Computed values

Compound, Space group, System, Theory, Remark, Result, experiment
Sn4S5Se3, "Cm, monoclinic", "Cm ordered phase, 33% dissimilar pairs", PBE+D3(BJ), -, hole mass (harmonic mean over directions) 0.581 m_e, -
K3Cl2I, "P-6m2, hexagonal", under an applied pressure of 4 GPa, DFT (PBEsol), -, hole mass (harmonic mean over directions) 0.790 m_e, -
HfTi3O8, "Immm, orthorhombic", uniaxial [010] strain of -0.75%, GFN1-xTB (tight binding), -, "hole mass (harmonic mean over directions) 0.787 m_e; energy relative to the unstrained cell 0.456 meV/atom; uniaxial stress, positive in tension -2.002 GPa", -
AlB3N4, "Imm2, orthorhombic", under an applied pressure of 2 GPa, PBEsol+D3(BJ), doubtful, hole mass (harmonic mean over directions) 1.136 m_e, -
titania (TiO2), "Fm-3m, cubic", in the HfO2 lattice, DFT (r2SCAN), -, hole mass (harmonic mean over directions) 0.574 m_e, "unstrained TiO2 (anatase, I41/amd): hole mass = 0.8 m_e (298 K)"
Pb3SnTi2O9, "Cmmm, orthorhombic", -, DFT (r2SCAN), doubtful, hole mass (harmonic mean over directions) 0.534 m_e, -
lithium nitride (Li3N), "P6/mmm, hexagonal", under biaxial strain of +0.5% in the (0001) plane, DFT (PBEsol), -, "hole mass (harmonic mean over directions) 1.348 m_e; energy relative to the unstrained cell 0.085 meV/atom; mean in-plane stress, positive in tension 0.782 GPa", -
tetragonal strontium tungstate, -, uniaxial [001] strain of +2.4%, mBJ, -, hole mass (harmonic mean over directions) 2.946 m_e, -
CdHgZn2S4, "Cm, monoclinic", -, DFT (r2SCAN), -, hole mass (harmonic mean over directions) 0.393 m_e, -
NiPtF6, "R-3, rhombohedral", under biaxial strain of -0.75% in the (0001) plane, DFT (LDA), doubtful, hole mass (harmonic mean over directions) 4.537 m_e, -
GeBi3SbS7, "P3m1, trigonal", under biaxial strain of -3% in the (0001) plane, WC, -, hole mass (harmonic mean over directions) 0.427 m_e, -
Sc3YAl2N6, "Pmm2, orthorhombic", -, mBJ, -, hole mass (harmonic mean over directions) 0.449 m_e, -
MgSiO3, R3c, -, DFT (r2SCAN), -, hole mass (harmonic mean over directions) 1.792 m_e; shear modulus (Hill average) 155.8 GPa; Young's modulus (Hill average) 385.2 GPa; elastic constant C11 498.6 GPa; elastic constant C12 164.8 GPa, "MgSiO3 (orthorhombic perovskite, Pnma): shear modulus = 184 GPa; MgSiO3 (phase not stated): Young's modulus = 90 GPa (ceramic)"
Al4AsPSb2, "Fmm2, orthorhombic", -, DFT (PBE), -, hole mass (harmonic mean over directions) 0.353 m_e; energy relative to the Pm order with 46% unlike pairs -1.022 meV/atom, -
Mg2MnSe3, "C2/m, monoclinic", under biaxial strain of +2% in the (100) plane, DFT (PBEsol), -, "hole mass (harmonic mean over directions) 0.497 m_e; largest spin moment on one atom 4.232 μB; energy relative to the unstrained cell 6.375 meV/atom; mean in-plane stress, positive in tension 2.562 GPa", -
InAlO3, "Cm, monoclinic", -, DFT (PBEsol), doubtful, hole mass (harmonic mean over directions) 3.362 m_e, -
NaLi3H4, Pmmm, -0.75% biaxial strain in the (100) plane, DFT (LDA), -, hole mass (harmonic mean over directions) 0.608 m_e, -
GeSi2N4, "Cc, monoclinic", under biaxial strain of -2% in the (001) plane, GFN1-xTB (tight binding), doubtful, hole mass (harmonic mean over directions) 2.594 m_e, -
rock-salt silver(I) chloride, "Fm-3m, cubic", -, DFT (PBEsol), -, hole mass (harmonic mean over directions) 0.632 m_e, -
InTe, -, sheet, DFT (PBEsol), -, hole mass (harmonic mean over directions) 3.665 m_e, -
3C-silicon carbide, "F-43m, cubic", under biaxial strain of +1.5% in the (001) plane, DFT (PBEsol), -, "hole mass (harmonic mean over directions) 0.510 m_e; energy relative to the unstrained cell 6.003 meV/atom; mean in-plane stress, positive in tension 6.125 GPa", "unstrained SiC (3C, F-43m): hole mass = 0.45 m_e"
TlI, -, "sheet, +2% biaxial strain in its plane", DFT (PBEsol), -, "hole mass (harmonic mean over directions) 0.320 m_e; energy relative to the unstrained cell 4.595 meV/atom; mean in-plane stress, positive in tension 0.592 N/m", -
tetragonal PbTiO3, P4mm, -, rev-vdW-DF2, -, hole mass (harmonic mean over directions) 0.490 m_e, -
GeSiO4, C2221, -, DFT (PBE), doubtful, hole mass (harmonic mean over directions) 5.284 m_e, -
GeSi3O8, "P-4m2, tetragonal", under an applied pressure of 9 GPa, rev-vdW-DF2, doubtful, hole mass (harmonic mean over directions) 1.694 m_e, -
Pb2SnTiO6, "P4mm, tetragonal", -, DFT (r2SCAN), -, hole mass (harmonic mean over directions) 0.705 m_e, -
CdSe, P63mc, on the lattice of CdS, DFT (PBE), -, hole mass (harmonic mean over directions) 0.194 m_e, "unstrained CdSe (wurtzite, P63mc): hole mass = 0.63 m_e (density-of-states, valence band v1)"
Mg2CdSnO4, "Pm, monoclinic", -, rev-vdW-DF2, -, hole mass (harmonic mean over directions) 0.554 m_e; shear modulus (Hill average) 38.39 GPa; Young's modulus (Hill average) 102.0 GPa; Poisson's ratio (Hill average) 0.329; longitudinal speed of sound in a polycrystal 5.227 km/s, -
TiSnS4, P-3m1, -, DFT (LDA), doubtful: the gap is so narrow that the bands may be inverted, hole mass (harmonic mean over directions) 0.728 m_e, -
AgAuO, "Cmme, orthorhombic", -, DFT (PBE), -, hole mass (harmonic mean over directions) 0.290 m_e, -
Zn5Se2Te3, "I-4m2, tetragonal", -, DFT (PBE), -, hole mass (harmonic mean over directions) 0.182 m_e; shear modulus (Hill average) 23.83 GPa; Young's modulus (Hill average) 61.32 GPa; elastic constant C11 86.03 GPa; elastic constant C12 21.16 GPa, -
Al4Te2SeS, "P3m1, trigonal", -, PBE+D3(BJ), -, hole mass (harmonic mean over directions) 0.335 m_e, -